Simulation summary

Within DD-PBE0 on HSE06 geometries, N on C's site next to a vacancy of C in 4H-SiC in P63mc (4H polytype, charge 0, spin 1/2, on the hexagonal site of C and the quasi-cubic site of C, about Cs symmetry, nucleus: C with 4 Si at 1.87 to 2.01 Å, 3.43 Å from the atom with the most spin, mean of 2 alike) is found to have an isotropic ¹³C hyperfine coupling a of 34.3 MHz, an axial ¹³C hyperfine coupling b (A∥ = a + 2b) of 4.48 MHz and a net spin on the atom (in its Voronoi cell) of 0.047 electrons.
C on Al's site next to interstitial O in alpha-Al2O3 in R-3c (charge 0, spin 1/2, about C1 symmetry, nucleus: C with 3 O at 1.20 to 1.35 Å, part of the defect, 2.43 Å from the atom with the most spin) was studied in r2SCAN on HSE06 geometries (remark: this charge is never the stable one; in a test radical the isotropic part was over 25% off the all-electron value), where its isotropic ¹³C hyperfine coupling a equals 4.45 MHz and its axial ¹³C hyperfine coupling b (A∥ = a + 2b) equals 8.19 MHz.
As on C's site in C in Fd-3m (charge 0, spin 1/2, about C3v symmetry, nucleus: C with 4 C at 1.53 to 1.55 Å, 4.38 Å from the atom with the most spin, mean of 3 alike) was studied in PBEsol on HSE06 geometries (remark: the cell is far too small for this state), where its isotropic ¹³C hyperfine coupling a equals 37.3 MHz, its axial ¹³C hyperfine coupling b (A∥ = a + 2b) equals 0.31 MHz and its net spin on the atom (in its Voronoi cell) equals 0.008 electrons.